Calculated properties

formula & theory & remark & mixing energy relative to Fe and Ni in the Im$\bar{3}$m structure [meV per atom] \\
\hline
D03 Fe$_3$Ni & WC & doubtful: the cell and its end members may not have kept one structure & 4.419 \\